{"formula": "Rh", "sg": "Fm-3m, #225", "case": "Mg substituting for Rh at an intrinsic stacking fault (ISF) on (111)", "xc": "DFT (r2SCAN)", "remark": "this method missed its lab check", "change in the fault energy per 1% of sites (estimated for a dilute random solution) [mJ/m²]": -14.5}